Simulation summary

Compound  Symmetry  System  Functional  Result
ordered Mg₀.₂Zn₀.₈S₀.₂Se₀.₈  No. 119  -  HSE  theoretical density 4.558 g cm⁻³; mean distance to the closest neighbouring atom 2.451 Å; lattice parameter a 4.021 Å; lattice constant c 28.56 Å; average of the 4 shortest interatomic distances from the Mg site 2.552 Å
ordered ZrIn₀.₅Al₀.₅  No. 123  ε_biax = -0.5% in the (100) plane  HISS  electronic density of states near the Fermi level (within about 0.2 eV) 0.465 states/eV per atom; mean Fermi velocity ⟨v_F⟩ 5.593 10⁵ m/s; E_strained − E_unstrained 0.861 meV per atom; half-trace of the in-plane stress tensor (compression negative) -1.234 GPa